First-principles data

Rb2CdGeTe4 (space group I-42m)
functional: DFT-r2SCAN
atomic volume: 36.3 Å3/atom

orthorhombic AgCu2MnSe4 (space group Aem2, #39)
functional: MACE-MPA-0 (machine-learned potential)
atomic volume: 23.2 Å3/atom